DFT results

Task: estimate the r2SCAN+rVV10 result for Be2CaAs2 in P-3m1.
Answer: volumetric mass density 3.95 g/cc, formation energy with respect to competing phases -116 meV atom⁻¹ and cohesion energy 3.99 eV/atom

Q: What does hybrid DFT (HSE06) give for lithium cobalt arsenate in P2_1/c?
A: The calculated band gap Eg is 4.1 eV.

Q: What does DFT (r2SCAN) give for Ti2CrLiO6 in I4_1/amd?
A: The largest atom-resolved magnetic moment is 2.32 μB, the magnetization is 0.00 T and the E(lowest non-FM order) − E(FM) is -4 meV per magnetic atom.

Q: What does DFT (r2SCAN) give for ZnPdF4 in I41md?
A: The volumetric mass density is 5.36 g/cc, the formation energy with respect to competing phases is 20 meV atom⁻¹ and the cohesion energy is 3.50 eV/atom.